an adsorbed I atom on the Si-terminated NbSi2(10-12) surface precovered with 16.9 Nb atoms/nm² (1.53 nm² cell) was studied in rev-vdW-DF2 (remark: the surface itself rearranges; the layer rearranges into a lower form than its reference; the layer is metastable), where its adsorbate net charge from Bader charge analysis equals -0.57 e, its work function change upon adsorption, ΔΦ equals 0.09 eV and its highest harmonic wavenumber of the adsorbate equals 107 1/cm.
Within rev-vdW-DF2, CHC on Ni-terminated δ-Ni2Si(100) (b < a < c setting) with 19.1 Si nm⁻² preadsorbed (1.05 nm² cell) (remark: the surface itself rearranges; the layer rearranges into a lower form than its reference; an adsorbed state may be short-lived) is found to have an adsorbate net charge from Bader charge analysis of -2.90 e, a work function change upon adsorption, ΔΦ of -0.09 eV and a highest harmonic wavenumber of the adsorbate of 2935 1/cm.
MoF6 adsorption on clean P6_3mc ZnO(10-10) (coverage 0.75 per nm², intact) was studied in r2SCAN+rVV10 (remark: at best metastable, as a reacted form is lower in r2SCAN+rVV10; a bond of the surface opens), where its Q_Bader(adsorbate), net equals -0.63 e and its adsorption-induced vacuum level shift equals 0.67 eV.
Within rev-vdW-DF2, Rh(CH2CHCH2)(CO)2 adsorbed on the Rh(111) surface precovered with 7.9 × 10^14 O atoms/cm² (1.01 nm² cell) (remark: the layer rearranges into a higher form than its reference, and a lower one may exist; the search may have missed a lower arrangement of the layer) is found to have an adsorbate net charge from Bader charge analysis of 0.17 e, a work function change upon adsorption, ΔΦ of -1.12 eV and a highest harmonic wavenumber of the adsorbate of 3130 1/cm.
Within r2SCAN+rVV10, tBuNH2 adsorbed on bare monoclinic HfO2(-111) (coverage 0.76 per nm², intact) is found to have a Q_Bader(adsorbate), net of 0.08 e and an adsorption-induced vacuum level shift of -0.79 eV.
CHOH/Ru(10-15) with 1.8 acac nm⁻² preadsorbed (1.69 nm² cell, acac: acetylacetonate) was studied in rev-vdW-DF2, where its adsorbate net charge from Bader charge analysis equals -0.32 e, its work function change upon adsorption, ΔΦ equals -0.06 eV and its highest harmonic wavenumber of the adsorbate equals 3349 1/cm.
Within rev-vdW-DF2, SiH2CH3 on Ni/Si-terminated NiSi(111) with 5.2 preadsorbed CH3 per nm² (1.16 nm² cell) is found to have an adsorbate net charge from Bader charge analysis of -0.01 e, a work function change upon adsorption, ΔΦ of -0.16 eV and a highest harmonic wavenumber of the adsorbate of 3038 1/cm.
Within rev-vdW-DF2, Pt(cyclo[CH2CH2CHCHCH2CHCHCH])(CH3)2 adsorbed on Pt(111) (remark: an adsorbate's ring lies on the surface, and has nearly left its metal) is found to have an adsorbate net charge from Bader charge analysis of 0.37 e, an adsorption-induced work function change at a coverage of one adsorbate per 1.69 nm² of -1.11 eV and a highest harmonic wavenumber of the adsorbate of 3031 1/cm.